Simulation summary

* ScAl2B3N6 (space group Cm), oxygen incorporated on the nitrogen sublattice (site 3 of 6), dopant: O, 16.7%: DFT (PBEsol) (remark: doubtful: the moment doesn't fit the electron count, so bands are partly filled on this k-mesh) net spin moment of the cell 0.555 μB, largest spin moment on one atom 0.146 μB